Calculated properties

compound	symmetry	method	DOS near E_F (about ±0.2 eV) [states/eV per atom]	average electron speed at the Fermi level [10⁵ m/s]
Ir2Ni	P-3m1	r2SCAN meta-GGA	1.173	4.296